| compound | symmetry | functional | result |
|---|---|---|---|
| ordered PdSe$_{1.5}$S$_{0.5}$ | C2/m, monoclinic | r2SCAN+rVV10 | Pd 4d PDOS per atom integrated over occupied states 8.7; occupied Pd 4d band center relative to the Fermi level -4.10 eV; Se 4p PDOS per atom integrated over occupied states 4.2; occupied Se 4p band center relative to the Fermi level -3.63 eV; S 3p PDOS per atom integrated over occupied states 4.4; occupied S 3p band center relative to the Fermi level -3.62 eV |
| Tl3TeS3 | C2/m | r2SCAN+rVV10 | S 3p PDOS per atom integrated over occupied states 4.5; occupied S 3p band center relative to the Fermi level -2.77 eV |
| double perovskite La$_2$ZnRhO$_6$ | - | r²SCAN | La 5d PDOS per atom integrated over occupied states 1.1; lanthanum 5d band centre (filled states only, valence band top at zero) -3.61 eV; La 4f PDOS per atom integrated over occupied states 0.2; lanthanum 4f band centre (filled states only, valence band top at zero) -2.60 eV; Zn 3d PDOS per atom integrated over occupied states 9.9; zinc 3d band centre (filled states only, valence band top at zero) -5.41 eV |
| yttrium iridium silicide (Y$_2$Ir$_3$Si$_4$) | Cmce, orthorhombic | r²SCAN | Y 4d PDOS per atom integrated over occupied states 2.3; occupied Y 4d band center relative to the Fermi level -3.11 eV; Ir 5d PDOS per atom integrated over occupied states 8.1; occupied Ir 5d band center relative to the Fermi level -3.49 eV; Si 3p PDOS per atom integrated over occupied states 2.8; occupied Si 3p band center relative to the Fermi level -4.02 eV |
| V-Rh compound V$_8$Rh | I4/mmm, tetragonal | r²SCAN | V 3d PDOS per atom integrated over occupied states 4.0; occupied V 3d band center relative to the Fermi level -1.45 eV; Rh 4d PDOS per atom integrated over occupied states 8.2; occupied Rh 4d band center relative to the Fermi level -3.65 eV |
| strontium palladium antimonide (Sr$_2$Pd$_4$Sb$_3$) | Cmce, orthorhombic | r²SCAN | Pd 4d PDOS per atom integrated over occupied states 9.5; occupied Pd 4d band center relative to the Fermi level -3.14 eV; Sb 5s PDOS per atom integrated over occupied states 1.7; occupied Sb 5s band center relative to the Fermi level -9.71 eV; Sb 5p PDOS per atom integrated over occupied states 3.7; occupied Sb 5p band center relative to the Fermi level -3.41 eV |
| Ba-Rh-Ag compound Ba$_2$RhAg | P2$_1$/m, monoclinic | r²SCAN | Ba 5p PDOS per atom integrated over occupied states 6.0; occupied Ba 5p band center relative to the Fermi level -13.75 eV; Rh 4d PDOS per atom integrated over occupied states 9.0; occupied Rh 4d band center relative to the Fermi level -1.23 eV; Ag 4d PDOS per atom integrated over occupied states 9.9; occupied Ag 4d band center relative to the Fermi level -4.82 eV |
| Cd-Bi compound CdBi$_2$ | I4$_1$22, tetragonal | r2SCAN+rVV10 | Cd 4d PDOS per atom integrated over occupied states 10; occupied Cd 4d band center relative to the Fermi level -8.73 eV; Bi 6s PDOS per atom integrated over occupied states 1.9; occupied Bi 6s band center relative to the Fermi level -10.47 eV; Bi 6p PDOS per atom integrated over occupied states 3.6; occupied Bi 6p band center relative to the Fermi level -2.05 eV |
| Nb-Ir-Pd compound Nb$_2$IrPd | P4/mmm, tetragonal | r²SCAN | Nb 4d PDOS per atom integrated over occupied states 4.2; occupied Nb 4d band center relative to the Fermi level -2.45 eV; Ir 5d PDOS per atom integrated over occupied states 7.9; occupied Ir 5d band center relative to the Fermi level -3.15 eV; Pd 4d PDOS per atom integrated over occupied states 9.1; occupied Pd 4d band center relative to the Fermi level -3.91 eV |
| CsK2Mn(PO4)2 | C2/m | r2SCAN+U | Cs 5p PDOS per atom integrated over occupied states 5.9; cesium 5p band centre (filled states only, valence band top at zero) -6.30 eV; K 3p PDOS per atom integrated over occupied states 6.0; potassium 3p band centre (filled states only, valence band top at zero) -11.65 eV; Mn 3d PDOS per atom integrated over occupied states 4.9; manganese 3d band centre (filled states only, valence band top at zero) -3.20 eV |
| La-Pd-Au compound La$_8$Pd$_5$Au | I$\bar{4}$, tetragonal | r²SCAN | Au 5d PDOS per atom integrated over occupied states 9.5; occupied Au 5d band center relative to the Fermi level -5.25 eV |
| strontium yttrium aluminum selenide (SrYAlSe$_4$) | P2$_1$/m, monoclinic | r2SCAN+rVV10 | Y 4d PDOS per atom integrated over occupied states 1.7; Al 3p PDOS per atom integrated over occupied states 1.8; Se 4p PDOS per atom integrated over occupied states 4.9; selenium 4p band centre (filled states only, valence band top at zero) -2.30 eV |